First-principles data

Q: What does PET-OMAD-S+D3(BJ) (machine-learned potential) give for monoclinic ordered Al0.4In0.2Ga0.4As (Cm) (-2.4% biaxial strain parallel to (010))?
A: The frequency of the lowest Γ-point optical mode (negative values denote imaginary frequencies) is 43.88 1/cm.

Q: What does HSE06 hybrid DFT give for tetragonal CaPt3Si (I4mm)?
A: The cell volume per atom is 17.8 Å³/atom.

In the lab, unstrained BeO (alpha, hexagonal, P63mc) shows a density of 3 g/cm³. In the lab, unstrained BeO (wurtzite, P63mc) shows a = 2.69, c = 4.39 Å (293 K).
Task: estimate the r2SCAN meta-GGA result for bromellite (beryllium oxide) (-1.5% biaxial strain parallel to (11-20)).
Answer: unit cell dimension a 2.669 Å, cell length c 4.310 Å, mass density 3.089 g/cm³, average nearest-neighbour interatomic distance 1.628 Å, shortest bond length from Be to its first coordination sphere 1.628 Å and first-shell Be bond distance (max.) 1.639 Å

Q: What does HSE06 hybrid DFT give for monoclinic ordered Mg0.5Zn0.5Se (Cm)?
A: The cell volume per atom is 24.7 Å³/atom.

Q: What does r²SCAN+rVV10 give for CaLaIr2 (Fm-3m)?
A: The ΔH_f is -0.41 eV atom⁻¹.

Task: estimate the MACE-MPA-0 (machine-learned potential) result for orthorhombic CoPtGeSi (Pmc21).
Answer: ΔH_f -0.49 eV atom⁻¹

Q: What does r2SCAN meta-GGA give for CdSiN2 (I-42d) (-2.4% biaxial strain in the (001) plane)?
A: The cell volume per atom is 11.6 Å³/atom.

Task: estimate the DFT (PBEsol) result for tetragonal Mo3Cu2 (I4/mmm).
Answer: bulk elastic modulus 227 GPa

Q: What does r2SCAN meta-GGA give for orthorhombic MnIr2 (Cmmm) (uniaxial strain ∥ [010]: +2.4%)?
A: The unit cell dimension a is 3.804 Å, the b-axis lattice constant is 11.90 Å, the cell length c is 3.724 Å, the mass density is 17.32 g/cm³, the average nearest-neighbour interatomic distance is 2.662 Å and the first-shell Ir bond distance (max.) is 2.776 Å.

Task: estimate the r2SCAN meta-GGA result for In2GaAl2Sb5 (R3m) (at 0.5 GPa).
Answer: cell volume per atom 31.3 Å³/atom

Task: estimate the DFT (PBEsol) result for Cd2Br5Cl (C2).
Answer: computed E_gap 2.27 eV

Q: What does rSCAN give for CsLiZnO2 (I-4m2)?
A: The computed E_gap is 3.11 eV.